Computed values

With rev-vdW-DF2, we obtain for LaCuOS in No. 129 a reciprocal of the direction-averaged inverse hole effective mass of 0.792 mₑ.